Compound; System; Theory; Remark; Quadrupole coupling C_Q of ¹¹⁵In [MHz]
a-InGaZnO₄ (low density, 4.75 g/cc); "In atom (bonded to 5 O; 3.38 Å from the defect) at an O vacancy (charge 0; the missing O was bonded to 2 In and 1 Ga; nearest metals In at 1.5 Å, Ga at 1.9 Å, Zn at 3.0 Å, In at 3.1 Å and Ga at 3.4 Å)"; HSE06 on r2SCAN geometries; "such values missed their lab check, which had only other elements; a learned potential made the glass; includes a lasting rearrangement of the glass"; -98